DFT (r2SCAN) predicts that KVO(SO₄)₂ (P2₁2₁2₁) has a hole effective mass along the a axis of 8.9 m₀, a hole effective mass along c of 11 m₀ and a b-axis hole effective mass of 23 m₀. DFT (r2SCAN) gives Ra₂CuSi₂O₇ (P4̄2₁m) a mh* (ab plane) of 2.6 m₀. r²SCAN+rVV10 gives LiInThCl₆ (P3̄1c) a mh* (ab plane) of 1.4 m₀ and a hole effective mass along c of 0.75 m₀. DFT (r2SCAN) gives Sr₂TcO₃N (Cmcm) a hole effective mass along c of 0.24 m₀, a b-axis hole effective mass of 1.2 m₀ and a hole effective mass along the a axis of 11 m₀. r²SCAN+rVV10 gives Cs₃Rb₂AuBi₂ (R3̄m) a mh* (ab plane) of 1.4 m₀ and a hole effective mass along c of 1.1 m₀. DFT (r2SCAN) gives Na₄Sc₃NpSe₈ (R3̄m) a mh* (ab plane) of 1.1 m₀. DFT (r2SCAN) predicts that CsTiO(AsO₄) (Pna2₁) has a hole effective mass along c of 2.6 m₀, a b-axis hole effective mass of 5.2 m₀ and a hole effective mass along the a axis of 8.6 m₀. r²SCAN+rVV10 predicts that LaBiOS2 (P4/nmm) has a mh* (ab plane) of 0.16 m₀ and a hole effective mass along c of 8.6 m₀.